2H delafossite copper aluminum dioxide, Hg-on-Al substitution (HgAl), 1 in every 8 substituted by WC (remark: doubtful: the moment doesn't fit the electron count, so bands are partly filled on this k-mesh) → net spin magnetic moment per cell 0.787 Bohr magnetons, largest on-site spin moment 0.112 Bohr magnetons
ordered Mg3Sb0.5As1.5 (Cm, no. 8), neutral Mg vacancy defect (VMg) (site 6 of 6), 30 atoms per supercell by DFT-PBE (remark: doubtful) → net spin magnetic moment per cell 0.120 Bohr magnetons, largest on-site spin moment 0.006 Bohr magnetons
HfZrTi2O8 (Imm2), Bi substituting for Ti (site 2 of 2), 1 in 6 by DFT-PBE (remark: doubtful) → net spin magnetic moment per cell 0.333 Bohr magnetons, largest on-site spin moment 0.086 Bohr magnetons
2H-tungsten(IV) sulfide (P6_3/mmc, no. 194), neutral antisite W on the S sublattice (WS), 24 atoms per supercell by vdW-DF-cx → net spin magnetic moment per cell 2 Bohr magnetons, largest on-site spin moment 1.467 Bohr magnetons
ordered BaZr0.5Ti0.5O3 (P4mm, no. 99), neutral antisite Ba on the Zr sublattice (BaZr), 40 atoms per supercell by r2SCAN+D3(BJ)-ATM (remark: doubtful: the moment doesn't fit the electron count, so bands are partly filled on this k-mesh) → net spin magnetic moment per cell 1.333 Bohr magnetons, largest on-site spin moment 0.145 Bohr magnetons
ordered W0.75Mo0.25S2 (Imm2, no. 44), Fe-on-Mo substitution (FeMo), 1 in every 4 substituted by PBE+D3(BJ) → net spin magnetic moment per cell 2 Bohr magnetons, largest on-site spin moment 1.154 Bohr magnetons
Rb2CdCl4 (I4/mmm), neutral Cd vacancy, 35-atom cell by DFT-PBEsol → net spin magnetic moment per cell 2.001 Bohr magnetons, largest on-site spin moment 0.187 Bohr magnetons
ordered AlP0.4As0.4Sb0.2 (Imm2, no. 44), Si-on-P substitution (SiP) (site 1 of 2), 1 in every 6 substituted by DFT-HSE06 (remark: doubtful) → net spin magnetic moment per cell 1 Bohr magnetons
ordered Ge1.5Si1.5N4 (Cc, no. 9), Al-on-Ge substitution (AlGe) (site 3 of 3), 1 in every 6 substituted by DFT-PBEsol (remark: doubtful) → net spin magnetic moment per cell 0.000 Bohr magnetons, largest on-site spin moment 0.000 Bohr magnetons
Ba3Hf2SnO9 (P4/mmm, no. 123), N-on-O substitution (NO) (site 2 of 4), with 5.56% nitrogen by DFT-PBEsol → net spin magnetic moment per cell 1.002 Bohr magnetons, largest on-site spin moment 0.509 Bohr magnetons
ordered In0.25Ga0.75As (Amm2, no. 38), neutral As vacancy defect (VAs) (next to 2 Ga and 2 In), 32 atoms per supercell by r2SCAN+D3(BJ) → net spin magnetic moment per cell 0.956 Bohr magnetons, largest on-site spin moment 0.082 Bohr magnetons
ordered Ga0.25Al0.75P0.75As0.25 (Pmm2, no. 25), neutral antisite Al on the P sublattice (AlP) (site 3 of 3), 32 atoms per supercell by DFT-PBE (remark: doubtful: the moment doesn't fit the electron count, so bands are partly filled on this k-mesh) → net spin magnetic moment per cell 1.256 Bohr magnetons, largest on-site spin moment 0.103 Bohr magnetons
Mg4ZrN4 (P-43m, no. 215), Li-on-Mg substitution (LiMg) (site 2 of 2), 1 in every 16 substituted by DFT-PBE (remark: doubtful: the moment doesn't fit the electron count, so bands are partly filled on this k-mesh) → net spin magnetic moment per cell 0.555 Bohr magnetons, largest on-site spin moment 0.041 Bohr magnetons
MgCdSn2O6 (R3), In substituting for Sn (site 1 of 2), 1 in 8 by RPBE → net spin magnetic moment per cell 0.999 Bohr magnetons, largest on-site spin moment 0.083 Bohr magnetons
MgVPBr (P4/mmm, no. 123), neutral P vacancy defect (Va_P), 32 atoms per supercell by PW91 → net spin magnetic moment per cell 0.001 Bohr magnetons, largest on-site spin moment 2.777 Bohr magnetons
RbMnSb (P4/nmm, no. 129), vanadium-on-Mn substitution, at a (001) biaxial strain of -1.5% (ordered structure's axes), site fraction 1/8 by BLYP → net spin magnetic moment per cell 2 Bohr magnetons, largest on-site spin moment 3.767 Bohr magnetons